Calculated properties

Formula; Space group; System; Functional; Remark; Isotropic part of the ¹¹⁵In hyperfine interaction [MHz]; Axial hyperfine parameter b for indium-115 (with A∥ = a + 2b) [MHz]
bixbyite In2O3; Ia-3; Ca replacing In, charge 0, spin 1/2, on the In site with 6 O at a mean 2.18 Å, about C1 symmetry, nucleus: In with 6 O at 2.13 to 2.20 Å, 2.16 Å from the atom with the most spin; HSE06; "a lower, rearranged state exists; the isotropic part lacks core polarization"; -140; -3.34
InGaZnO4; P2/m; Zn on Ga's site, Ga and Zn ordered in rows, charge +1, spin 1, about Cs symmetry, nucleus: In with 6 O at 2.15 to 2.23 Å, 4.66 Å from the atom with the most spin; PBEsol on HSE06 geometries; the isotropic part lacks core polarization; -24.5; 0.41